First-principles data

tetragonal NiRhPt in I4mm | r2SCAN | CIELAB lightness: 88 | CIE a*: -1 | yellowness (b*): 3 | chroma C*: 3